{"formula": "the gas-phase protolysis Al(CH3CH(CH3)O)(CH3)(OH) + H2O → Al(CH3CH(CH3)O)(OH)2 + CH4", "xc": "transition-state theory with Eckart tunneling on PW6B95-D3(BJ)//ωB97X-D3(BJ)", "remark": "the same calculation in ωB97M-V missed its lab check on rates", "log10 rate constant (cm3 molecule-1 s-1, 100 °C, high-P limit)": -14.1, "log10 rate constant (cm3 molecule-1 s-1, 200 °C, high-P limit)": -14.0, "log10 rate constant (cm3 molecule-1 s-1, 300 °C, high-P limit)": -13.9, "log10 rate constant (cm3 molecule-1 s-1, 400 °C, high-P limit)": -13.8}
{"formula": "gas-phase reaction of MoF5 with Al(N(CH3)2)3 giving Mo(N(CH3)2)F4 and Al(N(CH3)2)2F by ligand exchange", "xc": "transition-state theory with Eckart tunneling on ωB97M-V//ωB97X-D3(BJ)", "remark": "not checked against measurements; in ωB97M-V at 300 °C it's limited by collisions, so only an upper bound; a lower saddle may exist; overstated, as the saddle lies below the reactants; the pair may be trapped as a complex", "log10 rate constant (cm3 molecule-1 s-1, 100 °C, high-P limit)": -9.6, "log10 rate constant (cm3 molecule-1 s-1, 200 °C, high-P limit)": -9.6, "log10 rate constant (cm3 molecule-1 s-1, 300 °C, high-P limit)": -9.5, "log10 rate constant (cm3 molecule-1 s-1, 400 °C, high-P limit)": -9.5}
{"formula": "protonolysis reaction TaI5 + (CH3)2NNH2 → Ta(CH3N(CH3)NH)I4 + HI in the gas phase", "xc": "transition-state theory with Eckart tunneling on ωB97M-V//ωB97X-D3(BJ)", "remark": "this method missed its lab check on rates; overstated, as the saddle lies below the reactants", "log10 rate constant (cm3 molecule-1 s-1, 100 °C, high-P limit)": -15.0, "log10 rate constant (cm3 molecule-1 s-1, 200 °C, high-P limit)": -15.2, "log10 rate constant (cm3 molecule-1 s-1, 300 °C, high-P limit)": -15.2, "log10 rate constant (cm3 molecule-1 s-1, 400 °C, high-P limit)": -15.3}
{"formula": "exchange reaction SiH2I2(g) + SnCl4(g) → SiHClI2(g) + SnHCl3(g)", "xc": "transition-state theory with Eckart tunneling on PW6B95-D3(BJ)//ωB97X-D3(BJ)", "remark": "not checked against measurements", "log10 rate constant (cm3 molecule-1 s-1, 100 °C, high-P limit)": -31.1, "log10 rate constant (cm3 molecule-1 s-1, 200 °C, high-P limit)": -27.8, "log10 rate constant (cm3 molecule-1 s-1, 300 °C, high-P limit)": -25.7, "log10 rate constant (cm3 molecule-1 s-1, 400 °C, high-P limit)": -24.2}
{"formula": "gas-phase chlorination of CpRu(CO)2Et by BCl3 to CpRu(CO)2Cl, with BCl2CH2CH3 as coproduct", "xc": "transition-state theory with Eckart tunneling on PBE0-D3(BJ)//ωB97X-D3(BJ)", "remark": "not checked against measurements", "log10 rate constant (cm3 molecule-1 s-1, 100 °C, high-P limit)": -20.9, "log10 rate constant (cm3 molecule-1 s-1, 200 °C, high-P limit)": -19.8, "log10 rate constant (cm3 molecule-1 s-1, 300 °C, high-P limit)": -19.0, "log10 rate constant (cm3 molecule-1 s-1, 400 °C, high-P limit)": -18.4}
{"formula": "gas-phase formation of SiBr(NH2)3 and HBr from SiBr2(NH2)2 and NH3 by protonolysis", "xc": "transition-state theory with Eckart tunneling on ωB97M-V//ωB97X-D3(BJ)", "remark": "this method missed its lab check on rates; a lower saddle may exist", "log10 rate constant (cm3 molecule-1 s-1, 100 °C, high-P limit)": -14.3, "log10 rate constant (cm3 molecule-1 s-1, 200 °C, high-P limit)": -14.2, "log10 rate constant (cm3 molecule-1 s-1, 300 °C, high-P limit)": -14.2, "log10 rate constant (cm3 molecule-1 s-1, 400 °C, high-P limit)": -14.1}
{"formula": "gas-phase formation of Ta(OH)4Br and HBr from Ta(OH)3Br2 and H2O by protonolysis", "xc": "transition-state theory with Eckart tunneling on CCSD(T)//ωB97X-D3(BJ)", "remark": "the same calculation in ωB97M-V missed its lab check on rates; overstated, as the saddle lies below the reactants; its basis overbinds saddles with such heavy atoms, so the barrier is probably too low", "log10 rate constant (cm3 molecule-1 s-1, 100 °C, high-P limit)": -13.3, "log10 rate constant (cm3 molecule-1 s-1, 200 °C, high-P limit)": -13.5, "log10 rate constant (cm3 molecule-1 s-1, 300 °C, high-P limit)": -13.6, "log10 rate constant (cm3 molecule-1 s-1, 400 °C, high-P limit)": -13.6}
{"formula": "exchange reaction SiHBr3(g) + AlH3(g) → SiH2Br2(g) + AlH2Br(g)", "xc": "transition-state theory with Eckart tunneling on PBE0-D3(BJ)//ωB97X-D3(BJ)", "remark": "not checked against measurements; overstated, as the saddle lies below the reactants", "log10 rate constant (cm3 molecule-1 s-1, 100 °C, high-P limit)": -13.0, "log10 rate constant (cm3 molecule-1 s-1, 200 °C, high-P limit)": -13.1, "log10 rate constant (cm3 molecule-1 s-1, 300 °C, high-P limit)": -13.2, "log10 rate constant (cm3 molecule-1 s-1, 400 °C, high-P limit)": -13.2}
{"formula": "gas-phase formation of ZrCl2F2 and HCl from ZrCl3F and HF by protonolysis", "xc": "transition-state theory with Eckart tunneling on CCSD(T)//ωB97X-D3(BJ)", "remark": "the same calculation in ωB97M-V missed its lab check on rates; its basis overbinds saddles with such heavy atoms, so the barrier is probably too low", "log10 rate constant (cm3 molecule-1 s-1, 100 °C, high-P limit)": -13.5, "log10 rate constant (cm3 molecule-1 s-1, 200 °C, high-P limit)": -13.4, "log10 rate constant (cm3 molecule-1 s-1, 300 °C, high-P limit)": -13.3, "log10 rate constant (cm3 molecule-1 s-1, 400 °C, high-P limit)": -13.2}
{"formula": "gas-phase formation of Si(CH3)(OCH3)3 and CH4 from Si(CH3)2(OCH3)2 and CH3OH by protonolysis", "xc": "transition-state theory with Eckart tunneling on ωB97M-V//ωB97X-D3(BJ)", "remark": "this method missed its lab check on rates", "log10 rate constant (cm3 molecule-1 s-1, 100 °C, high-P limit)": -38.1, "log10 rate constant (cm3 molecule-1 s-1, 200 °C, high-P limit)": -33.3, "log10 rate constant (cm3 molecule-1 s-1, 300 °C, high-P limit)": -30.1, "log10 rate constant (cm3 molecule-1 s-1, 400 °C, high-P limit)": -27.8}
{"formula": "CoCl2 + H2O → CoH(OH)Cl2 (gas phase, oxidative addition)", "xc": "transition-state theory with Eckart tunneling on PW6B95-D3(BJ)//ωB97X-D3(BJ)", "remark": "the same calculation in ωB97M-V missed its lab check on rates; needs a change of spin, so may be far slower; may be far slower at low pressure; a path in another spin may be far faster", "log_10(k∞/cm³ molecule⁻¹ s⁻¹) at 100 °C on the doublet surface": -49.8, "log_10(k∞/cm³ molecule⁻¹ s⁻¹) at 200 °C on the doublet surface": -41.8, "log_10(k∞/cm³ molecule⁻¹ s⁻¹) at 300 °C on the doublet surface": -36.6, "log_10(k∞/cm³ molecule⁻¹ s⁻¹) at 400 °C on the doublet surface": -32.9}
{"formula": "gas-phase formation of Al(C2H5)(CH3O)2 and C2H6 from Al(C2H5)2(CH3O) and CH3OH by protonolysis", "xc": "transition-state theory with Eckart tunneling on PBE0-D3(BJ)//ωB97X-D3(BJ)", "remark": "the same calculation in ωB97M-V missed its lab check on rates; overstated, as the saddle lies below the reactants", "log10 rate constant (cm3 molecule-1 s-1, 100 °C, high-P limit)": -11.7, "log10 rate constant (cm3 molecule-1 s-1, 200 °C, high-P limit)": -12.4, "log10 rate constant (cm3 molecule-1 s-1, 300 °C, high-P limit)": -12.8, "log10 rate constant (cm3 molecule-1 s-1, 400 °C, high-P limit)": -13.0}
{"formula": "exchange reaction SiHCl3(g) + SiH4(g) → SiH2Cl2(g) + SiH3Cl(g)", "xc": "transition-state theory with Eckart tunneling on PBE0-D3(BJ)//ωB97X-D3(BJ)", "remark": "not checked against measurements", "log10 rate constant (cm3 molecule-1 s-1, 100 °C, high-P limit)": -37.5, "log10 rate constant (cm3 molecule-1 s-1, 200 °C, high-P limit)": -32.2, "log10 rate constant (cm3 molecule-1 s-1, 300 °C, high-P limit)": -28.8, "log10 rate constant (cm3 molecule-1 s-1, 400 °C, high-P limit)": -26.3}
{"formula": "bimolecular gas-phase insertion step GeH2 + SiHCl3 → GeH3SiCl3", "xc": "transition-state theory with Eckart tunneling on PBE0-D3(BJ)//ωB97X-D3(BJ)", "remark": "the same calculation in ωB97M-V missed its lab check on rates; a lower saddle may exist; overstated, as the saddle lies below the reactants; may be far slower at low pressure", "log10 rate constant (cm3 molecule-1 s-1, 100 °C, high-P limit)": -10.1, "log10 rate constant (cm3 molecule-1 s-1, 200 °C, high-P limit)": -10.8, "log10 rate constant (cm3 molecule-1 s-1, 300 °C, high-P limit)": -11.3, "log10 rate constant (cm3 molecule-1 s-1, 400 °C, high-P limit)": -11.6}
{"formula": "the gas-phase protolysis MoO2F2 + (CH3)2NNH2 → MoO2(CH3N(CH3)NH)F + HF", "xc": "transition-state theory with Eckart tunneling on PW6B95-D3(BJ)//ωB97X-D3(BJ)", "remark": "the same calculation in ωB97M-V missed its lab check on rates", "log10 rate constant (cm3 molecule-1 s-1, 100 °C, high-P limit)": -16.0, "log10 rate constant (cm3 molecule-1 s-1, 200 °C, high-P limit)": -15.9, "log10 rate constant (cm3 molecule-1 s-1, 300 °C, high-P limit)": -15.8, "log10 rate constant (cm3 molecule-1 s-1, 400 °C, high-P limit)": -15.7}
{"formula": "gas-phase reaction Ru(cyclo[CHCHCHCHN])(EtCp) + C6H5OH → Ru(OC6H5)(cyclo[CHCHCHCHN]) + EtCpH", "case": "second reactant: a molecular model of a phenolic hydroxyl; surface modeled: an oxidised carbon mask, or a resist; EtCpH: 1-ethylcyclopentadiene", "xc": "transition-state theory with Eckart tunneling on PBE0-D3(BJ)//ωB97X-D3(BJ)", "remark": "not checked against measurements; part of the path wasn't followed, so the barrier may be higher", "log10 rate constant (cm3 molecule-1 s-1, 100 °C, high-P limit)": -41.4, "log10 rate constant (cm3 molecule-1 s-1, 200 °C, high-P limit)": -35.4, "log10 rate constant (cm3 molecule-1 s-1, 300 °C, high-P limit)": -31.9, "log10 rate constant (cm3 molecule-1 s-1, 400 °C, high-P limit)": -29.5}
{"formula": "Pt(CH2CHCH2)2 + CH3OH → PtH(CH2CHCH2)2(CH3O) (gas phase, oxidative addition)", "xc": "transition-state theory with Eckart tunneling on PBE0-D3(BJ)//ωB97X-D3(BJ)", "remark": "the same calculation in ωB97M-V missed its lab check on rates; may be far slower at low pressure", "log10 rate constant (cm3 molecule-1 s-1, 100 °C, high-P limit)": -39.7, "log10 rate constant (cm3 molecule-1 s-1, 200 °C, high-P limit)": -34.2, "log10 rate constant (cm3 molecule-1 s-1, 300 °C, high-P limit)": -30.6, "log10 rate constant (cm3 molecule-1 s-1, 400 °C, high-P limit)": -28.0}
{"formula": "gas-phase protonolysis MoOF4 + (CH3)2NNH2 → MoO(CH3N(CH3)NH)F3 + HF", "xc": "transition-state theory with Eckart tunneling on CCSD(T)//ωB97X-D3(BJ)", "remark": "the same calculation in ωB97M-V missed its lab check on rates; overstated, as the saddle lies below the reactants; its basis overbinds saddles with such heavy atoms, so the barrier is probably too low", "log10 rate constant (cm3 molecule-1 s-1, 100 °C, high-P limit)": -10.3, "log10 rate constant (cm3 molecule-1 s-1, 200 °C, high-P limit)": -11.4, "log10 rate constant (cm3 molecule-1 s-1, 300 °C, high-P limit)": -12.0, "log10 rate constant (cm3 molecule-1 s-1, 400 °C, high-P limit)": -12.5}
{"formula": "the gas-phase protolysis MnCp2 + PH3 → Mn(PH2)Cp + CpH", "xc": "transition-state theory with Eckart tunneling on r2SCAN-D4//ωB97X-D3(BJ)", "remark": "the same calculation in ωB97M-V missed its lab check on rates; a ground state's spin is unsure", "log10 rate constant (cm3 molecule-1 s-1, 100 °C, high-P limit)": -22.9, "log10 rate constant (cm3 molecule-1 s-1, 200 °C, high-P limit)": -20.9, "log10 rate constant (cm3 molecule-1 s-1, 300 °C, high-P limit)": -19.5, "log10 rate constant (cm3 molecule-1 s-1, 400 °C, high-P limit)": -18.5}
{"formula": "exchange reaction Rh(CH2CHCH2)3(g) + GeH4(g) → RhH(CH2CHCH2)2(g) + GeH3CH2CHCH2(g)", "xc": "transition-state theory with Eckart tunneling on PW6B95-D3(BJ)//ωB97X-D3(BJ)", "remark": "not checked against measurements; part of the path wasn't followed, so the barrier may be higher", "log10 rate constant (cm3 molecule-1 s-1, 100 °C, high-P limit)": -27.2, "log10 rate constant (cm3 molecule-1 s-1, 200 °C, high-P limit)": -24.4, "log10 rate constant (cm3 molecule-1 s-1, 300 °C, high-P limit)": -22.5, "log10 rate constant (cm3 molecule-1 s-1, 400 °C, high-P limit)": -21.2}
{"formula": "the gas-phase protolysis Al(CH3CH(CH3)O)(CH3)2 + HI → Al(CH3CH(CH3)O)(CH3)I + CH4", "xc": "transition-state theory with Eckart tunneling on PW6B95-D3(BJ)//ωB97X-D3(BJ)", "remark": "the same calculation in ωB97M-V missed its lab check on rates", "log10 rate constant (cm3 molecule-1 s-1, 100 °C, high-P limit)": -15.7, "log10 rate constant (cm3 molecule-1 s-1, 200 °C, high-P limit)": -15.4, "log10 rate constant (cm3 molecule-1 s-1, 300 °C, high-P limit)": -15.1, "log10 rate constant (cm3 molecule-1 s-1, 400 °C, high-P limit)": -14.9}
{"formula": "the gas-phase abstraction Cu(Me-amd) + CH3 → Cu(CH3NC(CH2)NCH3) + CH4", "case": "Me-amd: N,N'-dimethylacetamidinate", "xc": "transition-state theory with Eckart tunneling on PW6B95-D3(BJ)//ωB97X-D3(BJ)", "remark": "not checked against measurements", "log10 rate constant (cm3 molecule-1 s-1, 100 °C, high-P limit)": -17.1, "log10 rate constant (cm3 molecule-1 s-1, 200 °C, high-P limit)": -16.4, "log10 rate constant (cm3 molecule-1 s-1, 300 °C, high-P limit)": -15.9, "log10 rate constant (cm3 molecule-1 s-1, 400 °C, high-P limit)": -15.4}
{"formula": "the gas-phase ligand exchange SiH3I + AlH3 → SiH4 + AlH2I", "xc": "transition-state theory with Eckart tunneling on r2SCAN-D4//ωB97X-D3(BJ)", "remark": "not checked against measurements", "log10 rate constant (cm3 molecule-1 s-1, 100 °C, high-P limit)": -12.1, "log10 rate constant (cm3 molecule-1 s-1, 200 °C, high-P limit)": -12.2, "log10 rate constant (cm3 molecule-1 s-1, 300 °C, high-P limit)": -12.2, "log10 rate constant (cm3 molecule-1 s-1, 400 °C, high-P limit)": -12.2}
{"formula": "gas-phase formation of SiI2(OCH3)2 and H2 from SiHI2OCH3 and CH3OH by protonolysis", "xc": "transition-state theory with Eckart tunneling on PW6B95-D3(BJ)//ωB97X-D3(BJ)", "remark": "the same calculation in ωB97M-V missed its lab check on rates", "log10 rate constant (cm3 molecule-1 s-1, 100 °C, high-P limit)": -29.5, "log10 rate constant (cm3 molecule-1 s-1, 200 °C, high-P limit)": -26.6, "log10 rate constant (cm3 molecule-1 s-1, 300 °C, high-P limit)": -24.6, "log10 rate constant (cm3 molecule-1 s-1, 400 °C, high-P limit)": -23.1}